Calculated properties

- tetragonal Zr2Ti2BiSb [I4mm]: WC enthalpy of formation -0.5 eV per atom
- orthorhombic BaPdAgSnGe [Imm2]: HSE enthalpy of formation -0.5 eV per atom
- TiZrMoIr [F-43m]: GGA-PBEsol enthalpy of formation -0.5 eV per atom
- hexagonal Cu3O [P6322]: MACE-MPA-0 (machine-learned potential) enthalpy of formation -0.2 eV per atom
- tetragonal Ag2ZnGeS4 [I-42m]: SG4 enthalpy of formation -0.3 eV per atom; vs experimental value: Ag2ZnGeS4 (phase not stated): formation enthalpy = -448.9 kJ/mol (298.15 K, from equilibrium with GeS, Ge and ZnS, extrapolated from about 500 K, EMF of galvanic cells)
- orthorhombic AuSnSb2 [Cmmm]: RPA@r²SCAN (remark: doubtful: it includes the strain energy of another functional's geometry) enthalpy of formation 0.0 eV per atom
- Hf3ZrBi2P2 [P3m1]: r²SCAN+SOC enthalpy of formation -1.0 eV per atom
- AgAlTe2 [I-42d]: PET-MAD-S 1.6+D3(BJ) (machine-learned potential) enthalpy of formation -0.4 eV per atom
- cubic Sr2ZrAlO6 [Fm-3m]: SCAN enthalpy of formation -3.3 eV per atom
- trigonal TiTaNbRu3 [P3m1]: optB86b-vdW enthalpy of formation -0.4 eV per atom
- monoclinic Sn2GeSe2S [Cm]: PET-MAD-S 1.6 (machine-learned potential) (remark: doubtful: it relaxed to a cell whose proportions differ from the given one's by over 8%) enthalpy of formation -0.3 eV per atom
- rhombohedral Ge2BiSbSe6 [R3]: rVV10 enthalpy of formation -0.3 eV per atom
- monoclinic Ca4YScSe6 [C2/m]: LDA (remark: doubtful: it includes the strain energy of another functional's geometry) enthalpy of formation -2.0 eV per atom
- rhombohedral NbRhCo3Ni [R3m]: r²SCAN enthalpy of formation -0.2 eV per atom
- tetragonal Y2La4Pd3Pt3 [I4/mmm]: HSE (remark: doubtful: it includes the strain energy of another functional's geometry) enthalpy of formation -1.1 eV per atom
- monoclinic Sr2BiNbO6 [C2/m]: HSE enthalpy of formation -2.5 eV per atom